At the r2SCAN + Landauer transport level, Cl at the Σ17 (410)[001] symmetric tilt grain boundary in fcc Cu (substituted for Cu, areal solute concentration 1.26 atoms/nm²) (remark: this method missed its lab check on pure metals' clean boundaries; may not be converged) shows an excess specific resistance relative to the clean boundary of 0.177 fΩ m², an area-normalized resistance of 0.306 fΩ m², an average reflection probability R of 25.8 % and a specific Landauer conductance (per unit area) of 0.8424 ×10¹⁵ S/m². According to r2SCAN + Landauer transport, interstitial C at the Σ11 (113)[1-10] symmetric tilt grain boundary in L12 Al3Sc (segregant areal density 0.9 nm^-2) (remark: this method missed its lab check on pure metals' clean boundaries; may not be converged) has an excess specific resistance relative to the clean boundary of 0.090 fΩ m², an area-normalized resistance of 1.83 fΩ m², an average reflection probability R of 51.2 % and a specific Landauer conductance (per unit area) of 0.2793 ×10¹⁵ S/m². At the PBEsol + Landauer transport level, Ti at the bcc Mo Σ5(001) twist boundary (substituted for Mo, areal solute concentration 2.01 atoms/nm²) (remark: the same calculation in r2SCAN missed its lab check on pure metals' clean boundaries; the solute hardly binds there; the solute's site lies off the boundary plane; may not be converged) shows an excess specific resistance relative to the clean boundary of 0.060 fΩ m², an area-normalized resistance of 1.13 fΩ m², an average reflection probability R of 58.9 % and a specific Landauer conductance (per unit area) of 0.5232 ×10¹⁵ S/m². At the r2SCAN + Landauer transport level, Cl on the Al site at the Σ3 (111)[1-10] symmetric tilt grain boundary of CsCl-type RuAl (segregant areal density 6.49 nm^-2) (remark: this method missed its lab check on pure metals' clean boundaries; the solute changed the boundary's structure; may not be converged) shows an excess specific resistance relative to the clean boundary of 0.63 fΩ m², an area-normalized resistance of 2.13 fΩ m², an average reflection probability R of 74.8 % and a specific Landauer conductance (per unit area) of 0.3504 ×10¹⁵ S/m². At the r2SCAN + Landauer transport level, C solute at the (10-13)[1-210] STGB in hcp Ru (at interstitial sites, 2.25 atoms nm⁻² of solute) (remark: this method missed its lab check on pure metals' clean boundaries; may not be converged) shows an excess specific resistance relative to the clean boundary of 0.025 fΩ m², an area-normalized resistance of 0.343 fΩ m², an average reflection probability R of 37.6 % and a specific Landauer conductance (per unit area) of 1.096 ×10¹⁵ S/m². At the r2SCAN + Landauer transport level, N incorporated interstitially at a (110) twin boundary (TB) in MnP-type NiSi (segregant areal density 2.94 nm^-2) (remark: this method missed its lab check on pure metals' clean boundaries) shows an excess specific resistance relative to the clean boundary of 0.72 fΩ m², an area-normalized resistance of 1.89 fΩ m², an average reflection probability R of 53.4 % and a specific Landauer conductance (per unit area) of 0.2820 ×10¹⁵ S/m². According to r2SCAN + Landauer transport, substitutional Cl on the Ni site at the Σ5(210)[001] symmetric tilt grain boundary of CsCl-type NiAl (segregant areal density 2.73 nm^-2) (remark: this method missed its lab check on pure metals' clean boundaries; the solute changed the boundary's structure; may not be converged) has an excess specific resistance relative to the clean boundary of 0.458 fΩ m², an area-normalized resistance of 1.28 fΩ m², an average reflection probability R of 56.5 % and a specific Landauer conductance (per unit area) of 0.4428 ×10¹⁵ S/m². At the PBEsol + Landauer transport level, the N-doped Σ7 (321)[-111] symmetric tilt grain boundary of fcc Rh (at interstitial sites, 1.23 atoms nm⁻² of solute) (remark: the same calculation in r2SCAN missed its lab check on pure metals' clean boundaries; may not be converged) shows an excess specific resistance relative to the clean boundary of -0.005 fΩ m², an area-normalized resistance of 0.501 fΩ m², an average reflection probability R of 53.5 % and a specific Landauer conductance (per unit area) of 1.067 ×10¹⁵ S/m². According to r2SCAN + Landauer transport, P at the Σ11 (113)[1-10] STGB of Ir (fcc) (substituted for Ir, areal solute concentration 2.72 atoms/nm²) (remark: this method missed its lab check on pure metals' clean boundaries; the solute changed the boundary's structure; may not be converged) has an excess specific resistance relative to the clean boundary of 0.188 fΩ m², an area-normalized resistance of 0.473 fΩ m², an average reflection probability R of 49.1 % and a specific Landauer conductance (per unit area) of 1.038 ×10¹⁵ S/m². According to r2SCAN + Landauer transport, Ti substituting for Si at the asymmetric 82° grain boundary (-1 3 -2)/(-1 0 1) in C54 TiSi2 (lowest arrangement found, 4.97 antisite atoms per nm², with a the shortest axis and c the longest) (remark: this method missed its lab check on pure metals' clean boundaries; includes any change in the boundary's own structure; a lower structure may exist; without spin, though a magnetic state lies lower) has an excess specific resistance relative to the clean boundary of 0.28 fΩ m². At the LAK + Landauer transport level, aluminum incorporated on the silicon sublattice at the [1-10]-axis (112) symmetric tilt grain boundary of C11b-phase MoSi<sub>2</sub> (segregant areal density 2.44 nm^-2) (remark: the same calculation in r2SCAN missed its lab check on pure metals' clean boundaries; may not be converged; sensitive to the cell, as the crystal has few channels) shows an excess specific resistance relative to the clean boundary of 16.4 fΩ m², an area-normalized resistance of 32.8 fΩ m², an average reflection probability R of 79.2 % and a specific Landauer conductance (per unit area) of 0.02417 ×10¹⁵ S/m².